First-principles data

Formula; Space group; System; Method; Result
orthorhombic PbICl; Pnma; carriers: electrons; HSE; "smallest principal electron effective mass (HSE06) 0.76 mₑ; effective mass m* of electrons along the axis of largest mass from the HSE06 hybrid functional 1.89 mₑ; assured HSE06 electron DOS effective mass 1.78 mₑ; HSE06 Fermi surface complexity factor for electrons 5; assured N_v*K* for electrons (HSE06) 2.5; smallest HSE06-calculated vertical energy difference between the electron band and the next band near the CB edge 0.00 eV"
HgGeS; Pmn21; carriers: electrons; HSE; "smallest principal electron effective mass (HSE06) 0.04 mₑ; effective mass m* of electrons along the axis of largest mass from the HSE06 hybrid functional 0.07 mₑ; assured HSE06 electron DOS effective mass 0.05 mₑ; HSE06 Fermi surface complexity factor for electrons 0.9; assured N_v*K* for electrons (HSE06) 0.9; smallest HSE06-calculated vertical energy difference between the electron band and the next band near the CB edge 1.57 eV"
rhombohedral Zr3W3Sb4Te10; R3m; carriers: electrons; HSE; "smallest principal electron effective mass (HSE06) 0.65 mₑ; effective mass m* of electrons along the axis of largest mass from the HSE06 hybrid functional 0.71 mₑ; assured HSE06 electron DOS effective mass 0.85 mₑ; HSE06 Fermi surface complexity factor for electrons 3.3; assured N_v*K* for electrons (HSE06) 1.7; smallest HSE06-calculated vertical energy difference between the electron band and the next band near the CB edge 0.08 eV"
ScSbSe3; P63/m; carriers: electrons; HSE; "smallest principal electron effective mass (HSE06) 0.31 mₑ; effective mass m* of electrons along the axis of largest mass from the HSE06 hybrid functional 8.79 mₑ; assured HSE06 electron DOS effective mass 1.98 mₑ; HSE06 Fermi surface complexity factor for electrons 5.1; assured N_v*K* for electrons (HSE06) 3; smallest HSE06-calculated vertical energy difference between the electron band and the next band near the CB edge 0.01 eV"
orthorhombic CaInGaO4; Pnma; carriers: electrons; HSE; "smallest principal electron effective mass (HSE06) 0.28 mₑ; effective mass m* of electrons along the axis of largest mass from the HSE06 hybrid functional 0.33 mₑ; electron density-of-states effective mass (HSE06) 0.30 mₑ; assured HSE06 electron DOS effective mass 0.30 mₑ; HSE06 Fermi surface complexity factor for electrons 1; assured N_v*K* for electrons (HSE06) 1"
monoclinic ZrSe2S; P2_1/m; carriers: both; HSE; "smallest principal electron effective mass (HSE06) 0.10 mₑ; effective mass m* of electrons along the axis of largest mass from the HSE06 hybrid functional 3.65 mₑ; electron density-of-states effective mass (HSE06) 0.93 mₑ; assured HSE06 electron DOS effective mass 0.93 mₑ; HSE06 Fermi surface complexity factor for electrons 5.6; assured N_v*K* for electrons (HSE06) 5.6"
defect chalcopyrite HgAl2Te4; -; carriers: both; HSE; "smallest principal electron effective mass (HSE06) 0.22 mₑ; effective mass m* of electrons along the axis of largest mass from the HSE06 hybrid functional 0.37 mₑ; electron density-of-states effective mass (HSE06) 0.46 mₑ; assured HSE06 electron DOS effective mass 0.23 mₑ; HSE06 Fermi surface complexity factor for electrons 2.4; assured N_v*K* for electrons (HSE06) 1"
ZrSeS2; P21/m; carriers: electrons; HSE; "smallest principal electron effective mass (HSE06) 0.39 mₑ; effective mass m* of electrons along the axis of largest mass from the HSE06 hybrid functional 5.16 mₑ; assured HSE06 electron DOS effective mass 0.77 mₑ; HSE06 Fermi surface complexity factor for electrons 4.7; assured N_v*K* for electrons (HSE06) 2.7; smallest HSE06-calculated vertical energy difference between the electron band and the next band near the CB edge 0.26 eV"
orthorhombic LiSrSb; Pnma; carriers: electrons; HSE; "smallest principal electron effective mass (HSE06) 0.19 mₑ; effective mass m* of electrons along the axis of largest mass from the HSE06 hybrid functional 1.21 mₑ; electron density-of-states effective mass (HSE06) 0.59 mₑ; assured HSE06 electron DOS effective mass 0.58 mₑ; HSE06 Fermi surface complexity factor for electrons 1.7; assured N_v*K* for electrons (HSE06) 1.7"